CH3C(CH)OH* → CH3C(CH)O* + H* on Al/Ru-terminated RuAl(110) / harmonic transition-state theory on optB88-vdW//rev-vdW-DF2 (remark: the same calculation in rev-vdW-DF2 missed its lab check on barriers) / decadic logarithm of the forward rate coefficient in s⁻¹ at 200 °C: 8.2 / decadic logarithm of the forward rate coefficient in s⁻¹ at 300 °C: 9.0 / decadic logarithm of the forward rate coefficient in s⁻¹ at 400 °C: 9.6 / common logarithm of the rate constant of the back reaction in s⁻¹ per site, at 300 °C and unit coverages: 0.3
gas-phase dissociative ionization e⁻ + YH(OiPr)2 → Y(OiPr)2⁺ + H + 2 e⁻ / ωB97M-V//ωB97X-D3(BJ) (remark: not checked against measurements) / thermochemical onset at 0 K: 8.31 eV
ordered Mg0.5Zn0.5O in No. 26, Bi atom occupying a Zn lattice site (BiZn), ordered alloy / r²SCAN / closest bismuth–oxygen distance, charge state +3: 2.03 Å / Bi dopant offset from the lattice site at q = +3: 0.27 Å / closest bismuth–oxygen distance, charge state +2: 2.12 Å / Bi dopant offset from the lattice site at q = +2: 0.08 Å
(001)-oriented polar orthorhombic Hf0.5Zr0.5O2 (space group Pca2_1) between short-circuited titanium-terminated TiN(111) electrodes, 8 cation planes thick, ordered alloy, rock-salt TiN strained to fit the film, abrupt single-domain model, polarization counted from cubic fluorite, polarized from bottom to top, with one added O atom between cation planes 2 and 3 from the bottom, one per 79 Å², neutral cell / PBEsol on r2SCAN+rVV10 geometries (remark: not checked against measurements; the film became distorted at an interface) / raw formation energy of an added O atom with respect to O2 at 0 K: -2.80 eV
reaction NH* + O* → OH* + N* on Si-terminated CoSi2(111) precovered with 9.9 N per nm², simulation cell of 1.12 nm² in the surface plane / r2SCAN+rVV10//rev-vdW-DF2 (remark: not checked against measurements; the surface itself rearranges; the layer rearranges into a higher form than its reference, and a lower one may exist; an adsorbed state may be short-lived; may include a further rebuilding of the surface) / reaction energy for separately adsorbed reactants and products: 0.23 eV
interstitial-type H defect near the interface of an orthorhombic HfO2(100) layer on non-crystalline SiO2, 4.0 Å into the orthorhombic HfO2 from interface 2, bonded to 1 O at charge +1, bonded to 3 Hf at charge -1, Fermi level at the VBM of orthorhombic HfO2, against H2 molecules / HSE (remark: one site in one model; the H stays a proton, with its electrons on the stack's own atoms; not checked against measurements) / formation energy of the defect with charge q = 0: 2.50 eV
gas-phase formation of Al(CH3CH2O)(CH3)2 and CH4 from Al(CH3)3 and CH3CH2OH by protonolysis / transition-state theory with Eckart tunneling on ωB97M-V//ωB97X-D3(BJ) (remark: this method missed its lab check on rates; overstated, as the saddle lies below the reactants) / log10 of the per-collision reaction probability at 100 °C in the high-pressure limit: -2.8 / log10 of the per-collision reaction probability at 200 °C in the high-pressure limit: -3.3 / log10 of the per-collision reaction probability at 300 °C in the high-pressure limit: -3.6 / log10 of the per-collision reaction probability at 400 °C in the high-pressure limit: -3.8
aqueous-phase reaction of [Hg(CH3N5)(OH)(H2O)2]⁺ with CH2N5⁻ giving [Hg(CH2N5)2(H2O)2] + H2O, ligand, in any protonation state: 5-aminotetrazolate / ωB97M-V/C-PCM//B3LYP-D4 with no outer waters (remark: the same calculation in ωB97M-V/SMD missed its lab check) / log₁₀ K_bind (25 °C): 9.5
heavily C-doped InAlP2 (P-4m2) with 3.12% substitution on the In sublattice (3.4×10²⁰ cm⁻³), ordered alloy, periodic neutral dopants, undoped r2SCAN lattice, site symmetry m, no SOC / r²SCAN (remark: not checked against measurements; another form is close in energy, and other methods may prefer it) / calculated average majority-spin C p-level energy in the gap above the valence-band edge: 0.32 eV / calculated bottom of the majority-spin C p level in the gap above the valence band edge: 0.25 eV / calculated highest energy of the majority-spin C p-like gap state above the top of the valence band: 0.35 eV / occupation of the in-gap majority-spin C p state: 100 % / fraction of the majority-spin C p in-gap state localized on C: 30 %
ordered Hf0.5Zr0.5O2 in No. 7, Y atom occupying a Zr lattice site paired with a missing O atom (YZr–VO), on the O sublattice with 1 Hf and 2 Zr neighbours, average bond length 2.11 Å, total magnetization 1 μB for q = -2 and 0 μB for q = -3 / HISS (remark: one charge is never the lowest (negative U); the pair isn't bound at some charges; such values missed their lab check) / ΔE_rel at q = -2, initial geometry q = -3: 1.00 eV / Huang–Rhys factor in charge state -2, starting from the geometry of charge state -3: 40 / effective phonon energy ħΩ in charge state -2, along the -2/-3 configuration coordinate: 20 meV / ΔE_rel at q = -3, initial geometry q = -2: 0.86 eV / Huang–Rhys factor in charge state -3, starting from the geometry of charge state -2: 31 / effective phonon energy ħΩ in charge state -3, along the -2/-3 configuration coordinate: 21 meV
gaseous As(OEt)3, name: triethoxyarsine / G0W0@ωB97X-D3(BJ)//ωB97X-D3(BJ) / negative of the energy of occupied level 7 relative to vacuum, counted from the highest, degenerate levels grouped: 12.6 eV / negative of the energy of occupied level 8 relative to vacuum, counted from the highest, degenerate levels grouped: 13.2 eV / negative of the energy of occupied level 9 relative to vacuum, counted from the highest, degenerate levels grouped: 13.6 eV / negative of the energy of occupied level 10 relative to vacuum, counted from the highest, degenerate levels grouped: 14.0 eV / negative of the energy of occupied level 11 relative to vacuum, counted from the highest, degenerate levels grouped: 14.4 eV / negative of the energy of occupied level 12 relative to vacuum, counted from the highest, degenerate levels grouped: 15.9 eV
a single Pt adatom on monolayer MoS2 under 1.5% of biaxial tension / HSE06//r2SCAN+rVV10 (remark: the same calculation in r2SCAN+rVV10 missed its lab check on barriers) / Ed (hopping, easiest direction): 0.669 eV
Al7BN8 in No. 8, Cd atom occupying an Al lattice site (CdAl), chemically ordered alloy, 4b site, 4 N neighbors, mean bond length 1.90 Å / r²SCAN / N_unpaired (q = +3): 0.0 / N_unpaired (q = +2): 1 / N_unpaired (q = +1): 0.0 / N_unpaired (q = 0): 1 / N_unpaired (q = -1): 0.0
migration of the F atom deeper into Ru at its (10-10) surface, 1.4 F atoms/nm², from the lowest-energy site within 2.15 Å below the surface to the lowest-energy site at a depth of 2.15–4.3 Å / rev-vdW-DF2 + harmonic transition-state theory (remark: not checked against measurements; a host atom moved far off its site) / common logarithm of the first-order rate constant (s⁻¹) at 200 °C: -13.6 / common logarithm of the first-order rate constant (s⁻¹) at 300 °C: -9.1 / common logarithm of the first-order rate constant (s⁻¹) at 400 °C: -5.9
wet HF etching of the Si–O bond in Si(CH3)2–O of the cyclic organosilicate low-k model Si(CH3)2O(SiH2O), aqueous, 3 extra explicit H2O, [etchant] = 1 M, associative pathway / PBE0-D3(BJ)/SMD//B3LYP-D4 (remark: this method missed its lab check; the change with temperature is unreliable; a structure keeps a stray imaginary mode) / log10 of the Eyring rate constant per bond (s⁻¹) at 80 °C and 1 M etchant: 5.8
HfCp(NMe2)3 adsorbed on α-cristobalite SiO2(101) with 4.9 F per nm², molecular adsorbate, areal density 0.61 nm⁻² / r2SCAN+rVV10 / surface distortion energy: 0.01 eV / adsorbate strain energy (distortion/interaction analysis): 0.02 eV / interaction energy between the deformed adsorbate and the deformed surface: -0.67 eV / dispersion component of the adsorption energy from the nonlocal correlation functional: -0.49 eV